DFT results

Q: What does MACE-MPA-0 (machine-learned potential) give for the (010) face of Ni<sub>2</sub>GeSi in Pmc2<sub>1</sub> (11.5 Å film)?
A: The surface formation energy is 1.9 J/m2.

Task: estimate the r2SCAN result for the (100) face of TiSiO<sub>4</sub> in Cmmm (9.4 Å film) (remark: doubtful: it includes the strain energy of another functional's geometry).
Answer: surface formation energy 1.0 J/m2

Q: What does PET-OMat-S (machine-learned potential) give for the (10-10) face of NbMn in R-3m (3.5 Å film)?
A: The surface formation energy is 1.8 J/m2.

Task: estimate the r2SCAN result for the (10-10) face of HfZr<sub>2</sub>CN<sub>2</sub> in P-3m1 (5.6 Å film) (remark: doubtful: it includes the strain energy of another functional's geometry).
Answer: surface formation energy 2.9 J/m2

Q: What does PET-OMat-S (machine-learned potential) give for the (010) face of ZrTiSi<sub>4</sub> in Amm2 (3.6 Å film)?
A: The surface formation energy is 1.9 J/m2.

Q: What does PBEsol give for the (11-20) face of YAl<sub>2</sub>Si<sub>2</sub> in P-3m1 (4.2 Å film)?
A: The surface formation energy is 1.2 J/m2.

Q: What does PET-MAD-S 1.6 (machine-learned potential) give for the (010) surface of SnGe2Te3 in Cm (8.5 Å film)?
A: The surface formation energy is 0.2 J/m2.

Q: What does SevenNet-l3i5 (machine-learned potential) give for the (100) surface of ThCo2Sn2 in P4/nmm (4.4 Å film)?
A: The surface formation energy is 0.9 J/m2.

Task: estimate the WC result for the (010) surface of IrCuGe2 in Pnnm (13.1 Å film) (remark: doubtful: it includes the strain energy of another functional's geometry).
Answer: surface formation energy 1.3 J/m2

Task: estimate the PBEsol result for the (001) face of Cu in Fm-3m (9.1 Å film) (remark: doubtful: it includes the strain energy of another functional's geometry).
Answer: surface formation energy 1.8 J/m2
Experiment gives Cu (Fm-3m) a mean surface energy of 1.65 J/m².

Task: estimate the MACE-MPA-0 (machine-learned potential) result for the (100) surface of alpha-cristobalite SiO2 in P41212 (10.2 Å film).
Answer: surface formation energy 1.8 J/m2
Measurements on SiO2 (amorphous) find a mean surface energy of 0.27 J/m² (surface enthalpy).

Task: estimate the SevenNet-l3i5 (machine-learned potential) result for the (11-20) face of SnGe<sub>2</sub>Se<sub>3</sub> in P3m1 (6.0 Å film).
Answer: surface formation energy 0.3 J/m2

Task: estimate the PBE result for the (010) surface of AlBN2 in Cm (6.7 Å film).
Answer: surface formation energy 1.9 J/m2

Q: What does rSCAN give for the (100) face of TiPdSi<sub>2</sub> in Pmn2<sub>1</sub> (7.8 Å film) (remark: doubtful: it includes the strain energy of another functional's geometry)?
A: The surface formation energy is 1.2 J/m2.

Q: What does PBE give for the (010) face of orthorhombic PtSi in Pnma (3.6 Å film)?
A: The surface formation energy is 1.1 J/m2.

Task: estimate the PET-MAD-S 1.6+D3(BJ) (machine-learned potential) result for the (11-20) surface of CdZn4Se5 in R3m (4.0 Å film).
Answer: surface formation energy 0.5 J/m2

Q: What does PBE give for the (11-20) surface of HfNbC2 in R-3m (8.0 Å film)?
A: The surface formation energy is 3.2 J/m2.

Task: estimate the PBE result for the (010) face of MgCdZn<sub>2</sub>O<sub>4</sub> in Amm2 (12.0 Å film).
Answer: surface formation energy 2.2 J/m2

Task: estimate the PBE result for the (11-20) face of RuIr in P-6m2 (5.5 Å film).
Answer: surface formation energy 3.2 J/m2

Task: estimate the SevenNet-l3i5+D3(BJ) (machine-learned potential) result for the (11-20) face of ScZnInO<sub>4</sub> in R3m (6.9 Å film).
Answer: surface formation energy 1.2 J/m2

Q: What does PBE give for the (11-20) face of CdZnO<sub>2</sub> in R3m (8.4 Å film) (remark: doubtful: it includes the strain energy of another functional's geometry)?
A: The surface formation energy is 0.6 J/m2.

Task: estimate the optB88-vdW result for the (010) face of Sc<sub>3</sub>AlN<sub>4</sub> in C2/m (6.2 Å film) (remark: doubtful: it includes the strain energy of another functional's geometry).
Answer: surface formation energy 2.8 J/m2

Q: What does r2SCAN give for the (11-20) face of C<sub>7</sub>Si in P3m1 (5.3 Å film) (remark: doubtful: it includes the strain energy of another functional's geometry)?
A: The surface formation energy is 0.5 J/m2.

Q: What does SevenNet-0 (machine-learned potential) give for the (0001) face of ReRu<sub>3</sub> in P6<sub>3</sub>/mmc (8.7 Å film)?
A: The surface formation energy is 2.6 J/m2.